We ran transition-state theory with Eckart tunneling on r2SCAN-D4//ωB97X-D3(BJ) on the gas-phase reaction Hf(MeCp)2(CH3)2 + HOSiH2OSiH2OH → Hf(OSiH2OSiH2OH)(MeCp)(CH3)2 + MeCpH (second reactant: a molecular model of a pair of neighbouring silanols; surface modeled: silica; MeCpH: 1-methylcyclopentadiene) (remark: not checked against measurements; a proton relay through the neighboring OH wasn't searched, and can be far lower; another of the model's groups binds in the highest saddle, which may lie too low; part of the path wasn't followed, so the barrier may be higher) and found that its base-10 logarithm of the limiting high-pressure rate constant k_∞ in cm³ molecule⁻¹ s⁻¹ at 100 °C is -21.2, its base-10 logarithm of the limiting high-pressure rate constant k_∞ in cm³ molecule⁻¹ s⁻¹ at 200 °C is -20.5, its base-10 logarithm of the limiting high-pressure rate constant k_∞ in cm³ molecule⁻¹ s⁻¹ at 300 °C is -19.9 and its base-10 logarithm of the limiting high-pressure rate constant k_∞ in cm³ molecule⁻¹ s⁻¹ at 400 °C is -19.5.
We ran HSE06 (partly with r2SCAN force constants) + T-matrix and Boltzmann transport on Se_{O} in rhombohedral GaInO4Zn [R3m] (ordered structure, O site coordinated by 1 Ga and 3 Zn, neutral charge state, defect concentration 1×10²⁰ cm⁻³, directionally averaged) (remark: the same calculation in r2SCAN missed its lab check; the real, disordered material conducts heat much less well) and found that its κ_L at 200 K is 31.2 W/mK, its κ_L at 400 K is 14.4 W/mK and its κ_L at 600 K is 9.52 W/mK.
When the gas-phase dissociative ionization e⁻ + SeMe(vinyl) → Se(vinyl) + CH3⁺ + 2 e⁻ is calculated with PBE0-D3(BJ)//ωB97X-D3(BJ) (remark: not checked against measurements), the 0 K thermochemical threshold energy is 12.56 eV.
When a Zn atom (neighbours O at 1.89, 1.91 and 2.01 Å; nearest metal Zn at 2.76 Å; 2.25 Å from the defect) at an O vacancy (charge +1; the missing O was bonded to 1 Ga and 3 Zn; nearest metals Ga at 1.6 Å, Zn at 2.3 Å, Zn at 2.4 Å, Zn at 2.5 Å and Ga at 3.5 Å) in amorphous gallium zinc oxide with an atomic Ga:Zn ratio of 1:2 is calculated with HSE06 on r2SCAN geometries (remark: a learned potential made the glass; this form is never the stable one in HSE06), the s-orbital spin population in the atom's PAW sphere is 0.023 electrons, the p component of the local spin magnetization in the PAW sphere is 0.036 electrons and the atomic d spin population ρ_d within the PAW radius is 0.013 electrons.
We ran r2SCAN+rVV10 on Ca/V co-substituted wurtzite AlN with cation-site fractions of 33.3% Ca and 16.7% V (0 GPa, Al24Ca16V8N48 quasirandom supercell, single configuration) and found that its average Bader charge of Al is 2.48 e, its average Bader charge of V is 1.94 e, its average Bader charge of Ca is 1.44 e and its average Bader charge of N is -2.04 e.
When the reaction N-TaCl4* + NH3 → N-TaCl3(NH2)* + HCl (co-reactant's ligand exchange; following N-H* + TaCl5 → N-TaCl4* + HCl; the grafted Ta is bonded to one N of the surface; one surface proton has also moved) on β-Si3N4(0001) with 6.0 NH2 and 6.0 NH per nm² (1.50 nm² cell) is calculated with r2SCAN+rVV10 (remark: not checked against measurements; other bonds change too), the energy of reaction between isolated reactants and isolated products is 0.94 eV, the reaction energy excluding product desorption (separated reactants to adsorbed products) is 0.03 eV and the energy required to desorb the gaseous product is 0.91 eV.
We ran ωB97X-D3(BJ) on the pre-reaction complex of the gas-phase ligand exchange AlH(CH3)2 + Al(C2H5)3 → Al(C2H5)(CH3)2 + AlH(C2H5)2 (singlet state) and found that its Al-H internuclear distance for the bond formed in going from reactants to products is 3.34 angstrom and its MBO(Al–H) for the bond formed during the reaction is 0.00.
We ran r2SCAN+rVV10 on r2SCAN geometries on a single interstitial Sb atom in a-SiO2 (ground-state site in each structural model, averaged over models) (remark: not checked against measurements; a learned potential made the glass) and found that its ε(3+/2+) − E_v is 0.54 eV, its ε(2+/+) − E_v is 1.43 eV, its ε(+/0) − E_v is 2.71 eV and its ε(0/-) − E_v is 5.05 eV.
When near-interface oxygen vacancy in a-SiO2/a-InGaZnO4 (site with 1 In, 1 Si and 1 Zn neighbors in amorphous SiO2, 0.3 Å away from interface 1) is calculated with HISS (remark: one site in one model; shallow levels aren't counted; a nearby site is lower; a lower state of another sort isn't counted), the most stable defect charge state with the Fermi energy at the amorphous InGaZnO4 valence-band edge is 2 e and the defect charge state with the Fermi level at the conduction band edge of amorphous InGaZnO4 is 0.00 e.
We ran scalar-relativistic r2SCAN on an isolated pair of neutral Cd and Sb atoms (lowest electronic state found, spin-unrestricted) (remark: spin-contaminated, so the true ground state's may differ) and found that its net number of unpaired spins at a separation of 0.5 Å is 1.
When Al0.75Sc0.25N (wurtzite), Lu content 4.17% of cation sites (fully relaxed, single Al34Sc12Lu2N48 SQS, single domain) is calculated with r2SCAN meta-GGA (remark: not checked against measurements), the elastic tensor component C11 is 317 GPa, the elastic tensor component C12 is 144 GPa, the elastic tensor component C13 is 127 GPa, the elastic tensor component C33 is 241 GPa and the elastic tensor component C44 is 102 GPa.
We ran HSE06-D3(BJ)//r2SCAN+rVV10 on the reaction AsH3(g) → AsH2* + H* (dissociative adsorption) at the two atoms of one dimer (bare Ge and bare Ge) on clean 2×1 surface of pseudomorphic Si0.5Ge0.5(001) with the Si in-plane lattice parameter (in-plane strain −2.0%) (slab model with a 2.36 nm² lateral cell) (remark: r2SCAN+rVV10 missed its lab check on barriers; one random arrangement of the alloy) and found that its E_a from the adsorbed state is 0.91 eV, its transition state energy with respect to the isolated reactants is -0.13 eV and its E_a,rev is 1.71 eV.
When an O atom (bonded to 1 In, 1 Ga and 2 Zn; 3.39 Å from the defect) at an O vacancy (charge +2; the missing O was bonded to 1 In and 3 Zn; nearest metals Zn at 1.8 Å, Zn at 2.7 Å, In at 3.1 Å, Zn at 3.5 Å and Ga at 3.6 Å) in amorphous indium gallium zinc oxide with an atomic ratio of In:Ga:Zn = 2:1:2 is calculated with r2SCAN meta-GGA (remark: such values missed their lab check; a learned potential made the glass; includes a lasting rearrangement of the glass; the sign means little, as η is near 1), the C_Q(¹⁷O) is -2.74 MHz and the EFG asymmetry parameter η is 0.90.
When MoF6 adsorbed on a full inhibitor layer of ethanol (bound by EtOH + OH* → C2H5O* + H2O; 5.4 per nm²) on amorphous Al2O3 with 7.2 OH/nm² (1.11 nm² of surface per supercell) is calculated with r2SCAN+rVV10 (remark: not checked against measurements; one patch of a glass that a learned potential made; the adsorbed precursor has a lower state, perhaps behind a barrier; the slab has a lower form), the E_ads of the molecule (negative = bound) is -0.75 eV.
When rock salt GaN with compensating vacancies on 2.08% of the cation sites and compensating vacancies on 2.08% of the N sites (variable-cell relaxation to zero stress, Ga47N47 supercell) is calculated with DFT (PBEsol) (remark: the same calculation in r2SCAN+rVV10 missed its lab check), the ΔE relative to wurtzite is 749.1 meV per formula unit.
We ran r2SCAN+rVV10 on rev-vdW-DF2 geometries on an ordered monolayer of the alkyne C20H38 (R-C≡CH → RCC* + ½ H2, R = octadecyl) on bare Cu(111) (4.55 molecules per nm², 1 per cell) (remark: this kind of calculation missed its lab check; such changes were mostly too negative) and found that its Φ_coated − Φ_uncoated is -1.96 eV.